First-principles data

r²SCAN+rVV10 predicts that LaY2P3 [P21/m, monoclinic] has an E_form of -1.84 eV per atom. r²SCAN predicts that SrMg3In [R3m, rhombohedral] has an atomic volume of 27.5 Å³ per atom. r²SCAN gives In2IrO5 [Pc, monoclinic] an atomic volume of 12.1 Å³ per atom. r²SCAN predicts that Ti3Ag2Ge3 [Cmcm, orthorhombic] (remark: the magnetic order is undecided) has a site magnetic moment (max.) of 0.17 Bohr magnetons, a spontaneous magnetization of 0.00 T, an abs(P(EF)) of 4 % and an energy change from FM to the most stable non-FM ordering of 0.0 meV per magnetic atom. r²SCAN+rVV10 gives the (110) surface of Cs2BaTe2 [Ibam, orthorhombic] a surface energy per unit area of 0.29 J/m2. r²SCAN gives SrCuZnF7 [P-1, triclinic] an atomic volume of 12.1 Å³ per atom. r²SCAN predicts that Na2CoAlO4 [Imma, orthorhombic] has a magnetic moment of 0.00 Bohr magnetons per atom. r²SCAN gives PtAu2MoO6 [P21/m, monoclinic] a magnetic moment of 0.00 Bohr magnetons per atom.